When AlZnSbSe [Pmn2₁] is calculated with HSE06, the volume is 26 Å³/atom.